Calculations on the band of the O-H stretch of OH bonded to Si (3 modes per cell) at the reacting site before the step O-H* + SiPh(OMe)3 → O-SiPh(OMe)2* + MeOH on hydroxylated α-cristobalite SiO2(101) (single silanols, 4.9 OH/nm²) (in-plane cell area of 1.6 nm²) with rev-vdW-DF2 (remark: such values missed their lab check in r2SCAN+rVV10) yield an intensity-weighted band center in the harmonic approximation of 3622 cm^-1.

With r2SCAN+rVV10, we obtain for the band of the torsion of CH3 bonded to C (mixed with the Hf-N stretch of N bonded to two C and Hf; torsion of CH3 bonded to N; one mode per cell) at the reacting site after the step Si-H* + Hf(NEtMe)4 → Si-Hf(NEtMe)3* + HNEtMe on Si(111) with each topmost Si atom capped by a single H (in-plane cell area of 1.2 nm²) (remark: the product may have lower forms) a harmonic vibrational wavenumber ν̃ of 305 cm^-1 and a harmonic wavenumber after deuteration (H → D) of 258 cm^-1.

With PBEsol at r2SCAN's lattice, we obtain for a defect pair of a C atom occupying a N lattice site and a B atom occupying a Si lattice site (C_N–B_Si) in beta-Si3N4 [P63/m, hexagonal] (charge +2, C1 symmetry, local vibrational mode: the 3rd highest of 3) (remark: may lie within the host's longitudinal optical band) an ω_harm of 1134 cm^-1.

With r2SCAN meta-GGA, we obtain for interstitial N in monoclinic HfO2 [P21/c] (charge +2, C1 symmetry, local vibrational mode: the highest of 2) (remark: its lab check passed, but had no case like this) an ω_harm of 1090 cm^-1 and a localised-mode wavenumber in the harmonic approximation for ¹⁵N rather than ¹⁴N on the defect's N site of 1067 cm^-1.

Calculations on a defect pair of a Ca atom occupying an Al lattice site and a C atom occupying an O lattice site (Ca_Al–C_O) in alpha-Al2O3 (charge +1, C1 symmetry, local vibrational mode: the 2nd highest of 2) with r2SCAN meta-GGA (remark: its lab check passed, but had no case like this) yield an ω_harm of 938 cm^-1, a harmonic mode frequency ω (80-site supercell, Brillouin zone sampled at one point) of 963 cm^-1, a harmonic wavenumber ν̃ with the defect's carbon-12 atom replaced by carbon-13 of 919 cm^-1 and a ¹⁸O-labelled mode wavenumber in the harmonic approximation (label replacing one ¹⁶O at 1.50 Å from the C of the defect) of 926 cm^-1.